Task: estimate the r²SCAN result for a CHf₄N₃(010) slab (C2/m, no. 12) (4.8 Å thick layer).
Answer: work function 3.50 eV

Q: What does GGA-PBEsol give for a thin (111)-oriented layer of AuBi₂ (thickness ≈ 8 Å, Sn substituted for the outermost Bi)?
A: The work function is 4.09 eV.

Task: estimate the GGA-PBE result for a GeSiW(010) slab (Cmmm, no. 65) (16.2 Å thick layer).
Answer: work function 4.32 eV

Task: estimate the WC result for a thin (100)-oriented layer of MgPb (ca. 11 Å thick, in the ordered crystal's own setting).
Answer: work function 3.47 eV

Task: estimate the GGA-PBEsol result for a thin (001)-oriented layer of In₂Sn (~7 Å slab cut parallel to the {110} planes of the tetragonal parent structure).
Answer: work function 4.09 eV

Q: What does vdW-DF-C09 give for a Co₄Ru(001) slab (C2/m, no. 12) (15.8 Å thick layer)?
A: The work function is 4.16 eV.

Task: estimate the GGA-PBE result for a nanosheet of carbon.
Answer: work function 4.24 eV

Task: estimate the GGA-PBE result for a thin (001)-oriented layer of Mo₂Si₆W (~10 Å slab cut parallel to {100} of the tetragonal parent structure, with Nb occupying the outermost Mo sites).
Answer: work function 4.66 eV

Q: What does GGA-PBEsol give for a gallium(III) antimonide(100) slab (I4̄m2, no. 119) (13.6 Å thick layer)?
A: The work function is 4.35 eV.
As measured, GaSb (F-43m) has a work function of 4 eV (single crystal, (100) face, p-type).

Task: estimate the GGA-PBEsol result for the (110) surface of TiTaRu2 (P4/mmm) (6.5 Å film).
Answer: work function 4.64 eV

Q: What does GGA-PBE give for a CoGe₃Pd₂Ti₃(010) slab (Amm2, no. 38) (22.9 Å thick layer)?
A: The work function is 3.89 eV.

Q: What does GGA-PBE give for a GeSi₃Ti₂(010) slab (P2/c, no. 13) (8.3 Å thick layer)?
A: The work function is 4.46 eV.

Q: What does LDA give for a MoSi₆W₂(001) slab (C222, no. 21) (13.3 Å thick layer)?
A: The work function is 4.54 eV.

Task: estimate the GGA-PBEsol result for a CoCuPt(112̄0) slab (P3m1, no. 156) (4.0 Å thick layer).
Answer: work function 4.98 eV

Task: estimate the GGA-PBEsol result for a cobalt monoboride(010) slab (Cmcm, no. 63) (7.1 Å thick layer).
Answer: work function 5.16 eV

Q: What does GGA-PBE give for an AlNi₂Ti(110) slab (Fm3̄m, no. 225) (4.2 Å thick layer)?
A: The work function is 4.26 eV.

Task: estimate the r²SCAN result for an anti-NiAs-type niobium(III) nitride(101̄0) slab (10.1 Å thick layer).
Answer: work function 3.98 eV
Measurements on NbN (phase not stated) find a work function of 3.92 eV.

Task: estimate the GGA-PBE result for a substitutional Bi impurity at the Nb site in a sheet of niobium(IV) selenide (Bi doping level: 14.3%).
Answer: work function 5.54 eV

Q: What does r²SCAN give for a CSi₄(010) slab (C2/m, no. 12) (5.2 Å thick layer)?
A: The work function is 4.66 eV.

Task: estimate the GGA-PBE result for a thin (001)-oriented layer of iron monoboride (thickness ≈ 8 Å, Mn substituted for the outermost Fe).
Answer: work function 4.65 eV

Task: estimate the GGA-PBEsol result for a bismuth oxyselenide(100) slab (I4/mmm, no. 139) (5.8 Å thick layer).
Answer: work function 4.26 eV

Q: What does WC give for a molybdenum diphosphide(010) slab (Cmc2₁, no. 36) (5.6 Å thick layer)?
A: The work function is 4.95 eV.

Q: What does LDA give for a NiPtSi₂(100) slab (Pmn2₁, no. 31) (3.5 Å thick layer)?
A: The work function is 5.13 eV.

Q: What does GGA-PBEsol give for a (110) film of Cu (about 10 Å thick)?
A: The work function is 4.59 eV.